Calculated properties

Q: What does DFT (r2SCAN) give for PdSiSe3 (space group C2/m, No. 12)?
A: The incompressibility is 15 GPa.

Q: What does DFT (r2SCAN) give for murdochite-type Ni6MnO8?
A: The calculated E_gap is 1.93 eV.

Q: What does r2SCAN+U give for a (120) slab of ZnMnSi2O6 (space group P2_1/c, No. 14)?
A: The surface formation energy is 1.05 J/m^2.

Q: What does DFT (r2SCAN) give for a (10-1) slab of larnite (Ca2SiO4)?
A: The surface formation energy is 1.02 J/m^2.

Task: estimate the BEEF-vdW, on RPBE's structures result for a (111) slab of LiPd3 (space group Pm-3m, No. 221).
Answer: E_ads(H) from BEEF-vdW -0.33 eV, E_ads(S) from BEEF-vdW -1.60 eV and hydrogen adsorption energy minus sulfur adsorption energy with the BEEF-vdW functional 1.27 eV

Q: What does r2SCAN+rVV10 give for MgSb4Te7 (space group P-3m1, No. 164)?
A: The calculated E_gap is 0.43 eV.

Task: estimate the r2SCAN+rVV10 result for a neutral Al vacancy in AgAlTe2 (space group I-42d) (Al-rich).
Answer: E_form 3.29 eV

Task: estimate the DFT (r2SCAN) result for TaNi7 (space group P-6m2, No. 187).
Answer: max. atomic moment 0.66 μB, saturation magnetization 0.00 T, modulus of the electron spin polarization P(EF) 0.00 % and energy of the lowest non-ferromagnetic order relative to the ferromagnetic state -5 meV per magnetic atom

Task: estimate the DFT (r2SCAN) result for a (110) slab of Cu3NbTe2S2 (space group Cmm2, No. 35).
Answer: surface formation energy 0.42 J/m^2

Q: What does DFT (r2SCAN) give for MgCdZn2S4 (space group I-42m)?
A: The shear modulus is 25 GPa and the modulus of elasticity is 68 GPa.

Task: estimate the DFT (r2SCAN) result for BaTm2O4 (space group Cmcm, No. 63).
Answer: hydrogenic donor binding energy 38.7 meV, effective donor Bohr radius aD 10.2 angstrom and total (electronic + ionic) dielectric constant ε0 for screening of a point charge 18.1

Q: What does DFT (r2SCAN) give for Cs2ZrO3 (space group Cmcm, No. 63)?
A: The theoretical density is 5.15 g/cm3, the energy relative to the most stable decomposition products is -70 meV per atom and the cohesive energy per atom is 5.25 eV/atom.
As measured, it has a density of 5.2 g/cm³ (orthorhombic, theoretical (X-ray) density).